Simulation summary

Q: What does PBEsol on rescaled r2SCAN geometries give for a freestanding [111]-oriented nanowire, 0.42 nm in diameter, of cubic TaN (tantalum(III) nitride) [Fm$\bar{3}$m, no. 225] (longitudinal transport at 300 K, one 10-atom Ta$_5$N$_5$ unit per period) (remark: not checked against measurements)?
A: The ballistic conductance for a Fermi level shift of -0.2 eV is 0.345 G₀, the ballistic conductance for a Fermi level shift of -0.1 eV is 0.0087 G₀, the ballistic conductance for a Fermi level shift of +0.1 eV is 0.0065 G₀ and the ballistic conductance for a Fermi level shift of +0.2 eV is 0.237 G₀.

Task: estimate the r2SCAN+rVV10 result for the band of the bend of OH bonded to Hf and Si (the lower in wavenumber of 2 such; one mode per cell) at the reacting site before the step Hf-O-H* + InMe3 → Hf-O-InMe2* + CH4 (earlier: HfCl4 binds at O-H and loses Cl as HCl, then H2O replaces the grafted group's Cl with OH, releasing HCl (three times)) on low-cristobalite SiO$_2$(101) (single-silanol coverage: 4.9 nm⁻²) (1.6 nm² supercell) (remark: such values missed their lab check in r2SCAN+rVV10; less sure, as it couples to atoms that were held).
Answer: harmonic vibrational wavenumber ν̃ 521 cm-1

Task: estimate the PBEsol result for the band of the antisymmetric Hf-O stretch of O bonded to two Hf and Mo (mixed with the skeletal bend at Mo bonded to Cl and five O; skeletal bend at Hf bonded to seven O; one mode per cell) at the reacting site before the step O-H* + O-MoO2Cl* → (O)2MoO2* + HCl (earlier: MoO2Cl2 binds at O-H and loses Cl as HCl) on hydroxylated (001)-oriented monoclinic HfO$_2$ surface with 7.6 × 10¹⁴ bridging OH/cm² (1.1 nm² supercell) (remark: not checked against measurements; less sure, as it couples to atoms that were held).
Answer: surface-normal component of the infrared intensity per cell 54 km/mol

Q: What does PBEsol give for the band of the antisymmetric Si-H stretch of SiH3 bonded to Si (one mode per cell) at the reacting site after the step Si2H6(g) → Si2H5* + H* (at two neighbouring top atoms (bare Si and bare Si)) on otherwise H-saturated Si(111) surface (1.2 nm² supercell) (remark: the product may have lower forms)?
A: The mean internuclear distance r of the bonds taking part in the stretch is 1.498 Å.

Task: estimate the r2SCAN+rVV10//rev-vdW-DF2 result for Ru(C6H6)(chd) adsorbed on Ru(10-15) precovered with 5.9 NH per nm² (1.69 nm² cell, chd: 1,3-cyclohexadiene) (remark: the same calculation in rev-vdW-DF2 missed its lab check on clean surfaces; the layer rearranges into a higher form than its reference, and a lower one may exist; the search may have missed a lower arrangement of the layer).
Answer: adsorbate binding energy (negative = attractive) -2.44 eV

Q: What does optB86b-vdW on r2SCAN geometries give for cobalt diffusion via vacancies in cubic Ag (metallic silver) [Fm$\bar{3}$m, no. 225] (substitutional on the Ag site, paired with V_Ag) (remark: the same calculation in r2SCAN missed its lab check on differences between solutes)?
A: The intrinsic diffusion activation energy (equilibrium vacancies) is 1.69 eV and the activation energy of diffusion at a fixed vacancy concentration is 0.75 eV.

Q: What does PBEsol give for tantalum atoms randomly occupying aluminum lattice sites in cubic Al (aluminium) [Fm$\bar{3}$m, no. 225] (defect-to-lattice-site ratio 2.9:100)?
A: The root-mean-square displacement of atoms from their ideal lattice positions is 0.04 Å and the ε₁,max over all cells, relative to the perfect crystal at equal volume, ±2 points is 0.5 %.

Task: estimate the HSE06 result for Pd on Al's site in α-Al2O3 [R-3c] (charge -1, spin 1, about C3 symmetry, nucleus: O with 3 Al at 1.81 to 1.95 Å and 1 Pd at 2.18 Å, 2.18 Å from the atom with the most spin, mean of 6 alike).
Answer: smallest-magnitude principal value of the ¹⁷O hyperfine tensor -23.0 MHz, oxygen-17 hyperfine interaction tensor eigenvalue with the middle absolute value -23.0 MHz, largest-magnitude principal value of the ¹⁷O hyperfine tensor -50.1 MHz and core spin-polarisation contribution to A$_{iso}$(¹⁷O) 6.68 MHz